DFT results

At the MACE-MPA-0+D3(BJ) (machine-learned potential) level, In4Se3S (P3m1) shows a shear modulus (Hill average) of 16.10 GPa, a Young's modulus (Hill average) of 40.76 GPa, an elastic constant C11 of 70.05 GPa, an elastic constant C12 of 26.56 GPa, an elastic constant C13 of 10.31 GPa and an elastic constant C33 of 41.27 GPa.

According to DFT-PBEsol, SiSn (Pmma) has a shear modulus (Hill average) of 33.26 GPa, a Young's modulus (Hill average) of 84.27 GPa, a Poisson's ratio (Hill average) of 0.267, a Vickers hardness (empirical estimate) of 5.022 GPa, a longitudinal speed of sound in a polycrystal of 4.785 km/s and a transverse speed of sound in a polycrystal of 2.698 km/s.

According to PET-OMat-S (machine-learned potential), NiAlCo2 (Pmmm) has a shear modulus (Hill average) of 68.82 GPa, a Young's modulus (Hill average) of 181.8 GPa, a Poisson's ratio (Hill average) of 0.321, a longitudinal speed of sound in a polycrystal of 5.921 km/s, a transverse speed of sound in a polycrystal of 3.043 km/s and an elastic Debye temperature of 451.2 K.

According to PET-OMat-S (machine-learned potential), HfNbSi2 (R-3m) has a shear modulus (Hill average) of 39.52 GPa, a Young's modulus (Hill average) of 107.7 GPa, an elastic constant C11 of 189.3 GPa, an elastic constant C12 of 87.85 GPa, an elastic constant C13 of 114.2 GPa and an elastic constant C33 of 160.0 GPa.

At the DFT-PBEsol level, TiO2 (P3221) shows a shear modulus (Hill average) of 13.04 GPa, a Young's modulus (Hill average) of 35.53 GPa, an elastic constant C11 of 67.30 GPa, an elastic constant C12 of 27.95 GPa and an elastic constant C13 of 32.99 GPa. Experimentally, TiO2 (phase not stated) has a shear modulus of 111 GPa and a Young's modulus of 280 GPa (typical, dense ceramic).

At the SevenNet-0 (machine-learned potential) level, Ta2AlScO8 (Imm2) shows a shear modulus (Hill average) of 92.03 GPa and a Young's modulus (Hill average) of 238.9 GPa.

At the DFT-PBEsol level, omeiite (OsAs2) shows a shear modulus (Hill average) of 127.7 GPa and a Young's modulus (Hill average) of 311.9 GPa.

At the DFT-PBE level, Ge3C (P-4m2) shows a shear modulus (Hill average) of 59.91 GPa, a Young's modulus (Hill average) of 147.6 GPa, an elastic constant C11 of 157.4 GPa, an elastic constant C12 of 58.84 GPa, an elastic constant C13 of 56.97 GPa and an elastic constant C33 of 166.6 GPa.

At the SevenNet-0 (machine-learned potential) level, SnZn2GeO6 (R3) shows a shear modulus (Hill average) of 29.49 GPa, a Young's modulus (Hill average) of 82.87 GPa, an elastic constant C11 of 273.7 GPa, an elastic constant C12 of 140.6 GPa, an elastic constant C13 of 83.32 GPa and an elastic constant C33 of 191.4 GPa.

According to MACE-MPA-0 (machine-learned potential), CrTa3Hf2C6 (Cm) has a shear modulus (Hill average) of 191.2 GPa and a Young's modulus (Hill average) of 471.6 GPa.

At the SevenNet-0+D3(BJ) (machine-learned potential) level, Hf4N4SO (Cm) shows a shear modulus (Hill average) of 15.85 GPa, a Young's modulus (Hill average) of 38.76 GPa, a Poisson's ratio (Hill average) of 0.223, a longitudinal speed of sound in a polycrystal of 2.550 km/s, a transverse speed of sound in a polycrystal of 1.522 km/s and an elastic Debye temperature of 185.2 K.

According to PET-OMAD-S (machine-learned potential), B2 CuTi (Pm-3m) has a shear modulus (Hill average) of 19.88 GPa, a Young's modulus (Hill average) of 56.75 GPa, an elastic constant C11 of 131.3 GPa, an elastic constant C12 of 130.3 GPa, an elastic constant C44 of 64.06 GPa and a Poisson's ratio (Hill average) of 0.428. Experimentally, CuTi (amorphous) has a Poisson's ratio of 0.36 (293 K). Experimentally, CuTi (amorphous) has a Young's modulus of 98.1 GPa.

According to PET-MAD-S 1.6 (machine-learned potential), Zn6SeTe5 (Cm) has a shear modulus (Hill average) of 24.50 GPa, a Young's modulus (Hill average) of 62.94 GPa, a Poisson's ratio (Hill average) of 0.284, a longitudinal speed of sound in a polycrystal of 3.816 km/s, a transverse speed of sound in a polycrystal of 2.095 km/s and an elastic Debye temperature of 230.4 K.

At the rigid-ion Morse (force field) level, ZnMgO2 (Pmn2_1) shows a shear modulus (Hill average) of 34.08 GPa and a Young's modulus (Hill average) of 94.22 GPa.

According to PET-OMat-S (machine-learned potential), CrWV2N2 (P4mm) has a shear modulus (Hill average) of 129.4 GPa, a Young's modulus (Hill average) of 336.4 GPa, an elastic constant C11 of 436.4 GPa, an elastic constant C12 of 187.6 GPa, an elastic constant C13 of 195.0 GPa and an elastic constant C33 of 498.7 GPa.

According to DFT-PBE, NbTaLi2O6 (Pmm2) has a shear modulus (Hill average) of 62.69 GPa, a Young's modulus (Hill average) of 159.9 GPa, a Poisson's ratio (Hill average) of 0.275, a longitudinal speed of sound in a polycrystal of 6.360 km/s and a transverse speed of sound in a polycrystal of 3.541 km/s.

At the MACE-MPA-0 (machine-learned potential) level, Zn2CaBaGe2 (P-6m2) shows a shear modulus (Hill average) of 25.58 GPa, a Young's modulus (Hill average) of 64.31 GPa, an elastic constant C11 of 99.28 GPa, an elastic constant C12 of 31.03 GPa, an elastic constant C13 of 28.00 GPa and an elastic constant C33 of 48.97 GPa.

According to PET-MAD-S 1.6 (machine-learned potential), In2NP (P-4m2) has a shear modulus (Hill average) of 38.61 GPa, a Young's modulus (Hill average) of 101.8 GPa, an elastic constant C11 of 163.0 GPa, an elastic constant C12 of 45.89 GPa, an elastic constant C13 of 77.67 GPa and an elastic constant C33 of 112.1 GPa.

According to PET-OMAD-S (machine-learned potential), Y3Si2Br (P-3m1) has a shear modulus (Hill average) of 32.20 GPa, a Young's modulus (Hill average) of 77.60 GPa, an elastic constant C11 of 88.44 GPa, an elastic constant C12 of 22.27 GPa, an elastic constant C13 of 24.53 GPa and an elastic constant C33 of 75.42 GPa.

According to SevenNet-l3i5 (machine-learned potential), Ga2BaSi2O8 (P-3) has a shear modulus (Hill average) of 31.37 GPa, a Young's modulus (Hill average) of 83.12 GPa, an elastic constant C11 of 140.2 GPa, an elastic constant C12 of 66.66 GPa, an elastic constant C13 of 49.70 GPa and an elastic constant C33 of 109.4 GPa.

At the DFT-PBE level, Al2GaIn2Sb5 (R3m) (remark: doubtful) shows a shear modulus (Hill average) of 22.06 GPa, a Young's modulus (Hill average) of 56.44 GPa, an elastic constant C11 of 73.35 GPa, an elastic constant C12 of 31.83 GPa, an elastic constant C13 of 22.05 GPa and an elastic constant C33 of 85.12 GPa.

At the DFT-r2SCAN level, AgGaO2 (R-3m) (on the lattice of AgInO2) shows a shear modulus (Hill average) of 15.41 GPa, a Young's modulus (Hill average) of 42.28 GPa, an elastic constant C11 of 64.40 GPa, an elastic constant C12 of 54.22 GPa and an elastic constant C13 of 15.34 GPa.

At the SevenNet-l3i5 (machine-learned potential) level, Ni (Fm-3m) shows a shear modulus (Hill average) of 85.91 GPa, a Young's modulus (Hill average) of 227.6 GPa, an elastic constant C11 of 282.9 GPa, an elastic constant C12 of 183.3 GPa and an elastic constant C44 of 123.8 GPa. When it is measured, the shear modulus is 76 GPa (electroformed), the Young's modulus is 205 GPa (fcc, 288 K), the C11 is 250.8 GPa (single crystal, 298 K), the C12 is 147 GPa (single crystal, bulk value, ultrasonic) and the C44 is 123.5 GPa (fcc, single crystal, 300 K, adiabatic).

At the PET-OMAD-S (machine-learned potential) level, Mg3Cd4S2Se5 (R3m) shows a shear modulus (Hill average) of 14.10 GPa, a Young's modulus (Hill average) of 38.73 GPa, an elastic constant C11 of 74.02 GPa, an elastic constant C12 of 41.60 GPa, an elastic constant C13 of 36.17 GPa and an elastic constant C33 of 81.16 GPa.